{"compound": "PdSr2", "space_group": "Pnma", "system": "(0 0 1) face, t_film = 4.8 Å", "method": "r²SCAN+SOC", "near-Fermi-level density of states (DOS, window half-width ≈ 0.4 eV) [states/eV per atom]": 0.728}
{"compound": "fcc Au", "system": "Ag_Au defect, 12.5% Ag substitution", "method": "DFT (r2SCAN)", "near-Fermi-level density of states (DOS, window half-width ≈ 0.4 eV) [states/eV per atom]": 0.293}
{"compound": "Ti2Ni2Al", "space_group": "P4/mbm", "system": "Ag substituting for Ni, 1 in 12", "method": "BEEF-vdW", "near-Fermi-level density of states (DOS, window half-width ≈ 0.4 eV) [states/eV per atom]": 0.748}
{"compound": "As3Bi", "space_group": "R-3m", "system": "V_Bi^{0} defect, calculated in a cell of 32 atoms", "method": "HLE17", "near-Fermi-level density of states (DOS, window half-width ≈ 0.4 eV) [states/eV per atom]": 0.276}